Compound; Space group; Theory; Remark; Formation enthalpy [eV atom⁻¹]
tetragonal Y₃LuZn₂In₂; I4mm; PBEsol; -; -0.5
cubic LuRu₂; Fd3̄m; MS2; doubtful: it includes the strain energy of another functional's geometry; -0.3
Zr₂InC MAX phase; -; mBEEF; doubtful: it includes the strain energy of another functional's geometry; -0.8
rhombohedral WZrTe₄; R3m; r²SCAN+rVV10; -; -0.5
tetragonal Cs₂NaNbSe₄; I4̄2m; SCAN; -; -1.3
rhombohedral Ga₇N₅As₂; R3m; PET-MAD-S 1.6 (machine-learned potential); -; -0.4
monoclinic Pt₂AgAu; P2/m; PBEsol; -; 0.0
monoclinic Nb₂Mo₄IrAl; Pm; HSE06; doubtful: it includes the strain energy of another functional's geometry; -0.2